Computed values

DFT (PBEsol) predicts that LiMgAsO$_4$ in I$\bar{4}$ (remark: without LO-TO splitting) has a highest phonon wavenumber at q = 0 (without LO–TO splitting) of 804 cm^-1.
MACE-MPA-0 (machine-learned potential) predicts that FeCo$_4$Ga in C2/m (remark: without LO-TO splitting) has a highest phonon wavenumber at q = 0 (without LO–TO splitting) of 245 cm^-1.
MACE-MPA-0 (machine-learned potential) predicts that ordered Sn$_{0.3125}$Ge$_{0.625}$Si$_{0.0625}$ in P3m1 (remark: without LO-TO splitting) has a highest phonon wavenumber at q = 0 (without LO–TO splitting) of 329 cm^-1.
PET-OMat-S (machine-learned potential) gives Cs4Au2AsSb in Amm2 (remark: without LO-TO splitting) a highest phonon wavenumber at q = 0 (without LO–TO splitting) of 191 cm^-1.
SevenNet-l3i5 (machine-learned potential) predicts that VMoNi8 in Pmmm (remark: without LO-TO splitting) has a highest phonon wavenumber at q = 0 (without LO–TO splitting) of 276 cm^-1.
HSE06 hybrid DFT predicts that BaAuZn$_2$Pb in I4mm (remark: without LO-TO splitting) has a highest phonon wavenumber at q = 0 (without LO–TO splitting) of 150 cm^-1.
PET-OMat-S (machine-learned potential) gives Hf$_2$Ti$_6$SiGe$_3$ in C2 (remark: without LO-TO splitting) a highest phonon wavenumber at q = 0 (without LO–TO splitting) of 364 cm^-1.
MACE-MPA-0 (machine-learned potential) predicts that ordered MgW$_{0.5}$Mo$_{0.5}$ in P4mm (remark: without LO-TO splitting) has a highest phonon wavenumber at q = 0 (without LO–TO splitting) of 235 cm^-1.
MACE-MPA-0 (machine-learned potential) gives CoPdNi in Imm2 (remark: without LO-TO splitting) a highest phonon wavenumber at q = 0 (without LO–TO splitting) of 210 cm^-1.
PET-OMat-S (machine-learned potential) predicts that InAu$_2$Sb in P2$_1$/m (remark: without LO-TO splitting) has a highest phonon wavenumber at q = 0 (without LO–TO splitting) of 131 cm^-1.
DFT (PBEsol) predicts that RuNi5Si6 in Pmm2 (remark: without LO-TO splitting) has a highest phonon wavenumber at q = 0 (without LO–TO splitting) of 428 cm^-1.
PET-MAD-S 1.6 (machine-learned potential) predicts that Mg$_3$BN$_3$ (magnesium boronitride) in P4/mmm (under biaxial strain of +1.5% in the (100) plane) (remark: without LO-TO splitting) has a highest phonon wavenumber at q = 0 (without LO–TO splitting) of 1730 cm^-1.
HSE06 hybrid DFT predicts that Ta$_4$Nb$_3$ in P6/mmm (remark: without LO-TO splitting) has a highest phonon wavenumber at q = 0 (without LO–TO splitting) of 322 cm^-1.
DFT (PBEsol) predicts that Ni$_3$Au$_2$Ga$_2$ in R$\bar{3}$m (remark: without LO-TO splitting) has a highest phonon wavenumber at q = 0 (without LO–TO splitting) of 261 cm^-1.
EAM (force field) gives CoPtAl6 in P-6m2 (remark: without LO-TO splitting) a highest phonon wavenumber at q = 0 (without LO–TO splitting) of 264 cm^-1.
DFT (PBEsol) gives Ti$_3$AlN$_2$ MAX phase (remark: without LO-TO splitting) a highest phonon wavenumber at q = 0 (without LO–TO splitting) of 587 cm^-1.
r2SCAN meta-GGA gives Ba2PtIrSb2 in P-6m2 (remark: without LO-TO splitting) a highest phonon wavenumber at q = 0 (without LO–TO splitting) of 191 cm^-1.
SevenNet-l3i5 (machine-learned potential) predicts that MnInF$_6$ in R$\bar{3}$m (remark: without LO-TO splitting) has a highest phonon wavenumber at q = 0 (without LO–TO splitting) of 511 cm^-1.
SevenNet-0+D3(BJ) (machine-learned potential) gives C4H12Br4CuN2 in C2/c (at 9 GPa) (remark: doubtful: it relaxed to a cell whose proportions differ from the given one's by over 8%; without LO-TO splitting) a highest phonon wavenumber at q = 0 (without LO–TO splitting) of 3124 cm^-1.
DFT (PBEsol) predicts that Sc$_3$Au$_2$Cu in P$\bar{3}$m1 (remark: without LO-TO splitting) has a highest phonon wavenumber at q = 0 (without LO–TO splitting) of 230 cm^-1.
HSE06 hybrid DFT gives Hf4Si2CO in P-3m1 (remark: without LO-TO splitting) a highest phonon wavenumber at q = 0 (without LO–TO splitting) of 630 cm^-1.
PET-OMat-S+D3(BJ) (machine-learned potential) gives SbSc$_3$Se$_6$ in P2$_1$/m (remark: without LO-TO splitting) a highest phonon wavenumber at q = 0 (without LO–TO splitting) of 276 cm^-1.
rVV10 gives C$_6$H$_4$F$_4$Br$_2$As$_2$ in P$\bar{1}$ (remark: without LO-TO splitting) a highest phonon wavenumber at q = 0 (without LO–TO splitting) of 3062 cm^-1.
MACE-MPA-0 (machine-learned potential) gives Y$_2$Ni$_2$CGe$_2$ in C2/m (remark: without LO-TO splitting) a highest phonon wavenumber at q = 0 (without LO–TO splitting) of 700 cm^-1.